crystal & symmetry & system & functional & remark & energy of substitution [eV] \\
\hline
MgBi2Te4 & - & Pb substituting for Bi in a sheet, 1 in 8 & r2SCAN+rVV10 & doubtful: it includes the strain energy of another functional's geometry & 0.3 \\
α-O3W & P4/nmm & substitutional iridium on the tungsten site, 1 in 8 & LAK & doubtful: it includes the strain energy of another functional's geometry & 7.7 \\
Cd5S3Te2 & Cm & substitutional antimony on the tellurium site, 1 in 6 & vdW-DF2 & doubtful: it includes the strain energy of another functional's geometry & 1.4 \\
FrTe & Pbam & Se substituting for Te, 1 in 16 & PET-MAD-S 1.6 (machine-learned potential) & - & -0.1 \\
TiSi2-type Al2Ru & - & substitutional selenium on the ruthenium site, 1 in 8 & hybrid DFT (HSE06) & doubtful: it includes the strain energy of another functional's geometry & 5.5 \\
Ca2PtNiN & P4/mmm & Pb substituting for Pt, 1 in 6 & SG4 & - & 0.8 \\
AlMg6Zn & C2/m & substitutional gallium on the zinc site, 1 in 4 & DFT (PBEsol) & - & -0.2 \\
enargite AsCu3S4 & - & substitutional antimony on the sulfur site (site 2 of 3), 1 in 16 & r2SCAN+SOC & doubtful: it includes the strain energy of another functional's geometry & 1.7 \\
monoclinic TaTe2 & C2/m & substitutional bismuth on the tellurium site (site 3 of 3), 1 in 18 & rev-vdW-DF2 & doubtful: it includes the strain energy of another functional's geometry & 1.2 \\
CsHgLiSe2 & Cmme & substitutional copper on the mercury site, 1 in 6 & PET-OMat-S (machine-learned potential) & - & 0.6 \\
B20 CoSi & P213 & Ti substituting for Co, 1 in 16 & DFT (PBEsol) & doubtful & 1.9 \\
Ag2BeS4Sn & I-42m & substitutional silicon on the tin site, 1 in 4 & DFT (r2SCAN) & - & -0.6 \\
S3Ti2 & R-3 & substitutional antimony on the sulfur site, 1 in 18 & hybrid DFT (HSE06) & - & 2.6 \\
TiS2 & I41/amd & Sb substituting for Ti, 1 in 8 & DFT (PBEsol) & - & 3.7 \\
LaSSbZn & R-3m & substitutional calcium on the lanthanum site, 1 in 8 & DFT (PBEsol) & - & 1.3 \\
C5Nb5Zr & P-1 & substitutional hafnium on the niobium site (site 2 of 3), 1 in 15 & DFT (PBEsol) & - & -0.5 \\
In2Pt & Fm-3m & substitutional tantalum on the indium site, 1 in 16 & r2SCAN+SOC & - & 0.8 \\
Ge6S3SnTe4 & Cm & substitutional nitrogen on the sulfur site (next to 3 Ge), 1 in 6 & DFT (r2SCAN) & doubtful: it includes the strain energy of another functional's geometry & 1.6 \\
Ca2ZnSi2O7 & P-421m & Al substituting for Zn, 1 in 4 & DFT (r2SCAN) & - & -1.3 \\
Al4BaMg8 & I4/mmm & substitutional gold on the magnesium site (10-fold site), 1 in 32 & DFT (PBEsol) & doubtful & -1.2 \\
InNa3P2 & P2_1/c & substitutional germanium on the indium site (site 1 of 2), 1 in 8 & OFR2 & doubtful: it includes the strain energy of another functional's geometry & 1.0 \\
InN3Sc2 & Pmmm & substitutional zinc on the indium site, 1 in 4 & DFT (r2SCAN) & - & 1.1 \\
Ag3As2O8Sc & C2/m & substitutional nitrogen on the oxygen site (site 1 of 3), 1 in 16 & DFT (PBEsol) & - & 4.2 \\
Ba2CdSe3 & Pnma & substitutional indium on the cadmium site, 1 in 8 & PET-MAD-S 1.6+D3(BJ) (machine-learned potential) & - & 0.4 \\
montroydite (HgO) & Pnma & Ge substituting for Hg, 1 in 16 & r2SCAN+rVV10 & - & -1.7 \\
CdCs2MgP2 & P-4m2 & substitutional silver on the cadmium site, 1 in 8 & r2SCAN+SOC & - & 1.2 \\
La3NiPd2Sn3 & P31m & substitutional aluminum on the tin site, 1 in 9 & N12 & doubtful: it includes the strain energy of another functional's geometry & 0.6 \\
Mg9Si5 & P63/m & Ni substituting for Si (site 2 of 3), 1 in 10 & BEEF-vdW & - & 0.4 \\
Ag7Al3 & Pm & substitutional gold on the silver site (site 3 of 7), 1 in 28 & DFT (r2SCAN) & - & -0.3 \\
Ga5Ni & I4/mcm & substitutional gold on the nickel site, 1 in 4 & hybrid DFT (HSE06) & doubtful & 0.9 \\
HfGe2 & C2/c & Sn substituting for Ge (8-fold site), 1 in 20 & PET-OMat-S (machine-learned potential) & - & 0.6 \\
CaF2 & Fm-3m & W substituting for Ca, 1 in 8 & DFT (LDA) & doubtful: it includes the strain energy of another functional's geometry & 12.1 \\